First-principles data

A slab model of the (100) surface of Fe₂Co₅ (roughly 8 Å in thickness, a {310} face of the cubic parent, outermost iron substituted with ruthenium) was studied in RPBE, where its electron work function equals 4.02 eV.
A (010) film of TiSi (about 9 Å thick) was studied in r²SCAN, where its calculated energy gap equals 0.00 eV.